Computed values

orthorhombic HfGeO4 (Cmmm, #65)
functional: LDA
bulk modulus: 242 GPa
experiment: HfGeO4 (I41/a): bulk modulus 242 GPa

orthorhombic Li2Pd3O4 (Immm, #71)
functional: r²SCAN
remark: doubtful: two programs disagree under PBEsol
electron effective mass: 1.91 electron masses

orthorhombic Al6P5As (C222, #21)
functional: GGA-PBEsol
electron effective mass: 0.31 electron masses

tetragonal Li2HgSiTe4 (I-42m, #121)
functional: GGA-PBEsol
shear modulus (Hill average): 10.03 GPa
Young's modulus (Hill average): 27.02 GPa
elastic constant C11: 42.98 GPa
elastic constant C12: 28.95 GPa
elastic constant C13: 22.61 GPa

monoclinic Mg3HfZr2N6 (C2/m, #12)
functional: MACE-MPA-0 (machine-learned potential)
elastic Debye temperature: 621.1 K

HfZr3Pd8 (Immm)
functional: rVV10
density of states within about 0.4 eV of the Fermi level: 0.559 states/eV per atom

rhombohedral Ge3Si6C (R3m, #160)
functional: GGA-PBEsol
remark: without LO-TO splitting
highest zone-center phonon: 718 cm⁻¹

tetragonal K6S2Se (I4/mmm, #139)
functional: GGA-PBEsol
remark: without LO-TO splitting
highest zone-center phonon: 203 cm⁻¹

NaInSe2 (P-3m1)
functional: DSH
calculated smallest direct gap: 2.425 eV

ZrWSn2Se6S2 (C2/m)
functional: AM05
calculated band gap: 0.00 eV

tetragonal Zr2CO (P4mm, #99)
functional: LDA
remark: doubtful: it includes the strain energy of another functional's geometry
formation energy: -2.03 eV per atom

Ba2AuN (R3m)
functional: WC
hole mass (harmonic mean over directions): 1.081 m_e